DD-PBE0 on HSE06 geometries run on alpha-Al₂O₃ (R3̄c), Ta interstitial, charge state +1, total spin 1, approximate point group S₆ finished: net unpaired spin on all aluminum atoms combined = 0.13 electrons, net unpaired spin on all oxygen atoms combined = 0.55 electrons, net unpaired spin on all tantalum atoms combined = 1.33 electrons
DD-PBE0 on HSE06 geometries run on wurtzite AlN (P63mc), Hf on Al's site next to S on N's site, charge +1, spin 1/2, about Cs symmetry finished: net unpaired spin on all aluminum atoms combined = 0.21 electrons, net unpaired spin on all hafnium atoms combined = 0.51 electrons, net unpaired spin on all nitrogen atoms combined = 0.20 electrons, net unpaired spin on all sulfur atoms combined = 0.08 electrons